LaCo2B2C in I4/mmm, no spin
functional: DFT-r2SCAN
volume per atom: 11.5 Å3/atom

ThNi2LaN4 in I-42m
functional: DFT-PBEsol
volume per atom: 12.6 Å3/atom

AlGdBa2O5 in P21/m
functional: DFT-r2SCAN
volume per atom: 16.3 Å3/atom

AlCs3S3 in C2/m
functional: DFT-r2SCAN
volume per atom: 35.3 Å3/atom

BaAl4 in I4/mmm
functional: DFT-r2SCAN
volume per atom: 23.6 Å3/atom

PbOF in P2/c
functional: optB86b-vdW
volume per atom: 16.1 Å3/atom

ZrSnGe in P4/nmm
functional: r²SCAN+rVV10
volume per atom: 21.2 Å3/atom

TiZn in P4/mmm
functional: DFT-r2SCAN
volume per atom: 15.4 Å3/atom